First-principles data

With DFT-PBEsol, we obtain for RhPdPbSb (P3m1) a logarithmic mean energy of the phonons that couple of 5.8 meV, a London penetration depth without defects of 39 nm, a coherence length without defects of 827 nm and a product of λ and the phonons' mean square energy of 67 meV².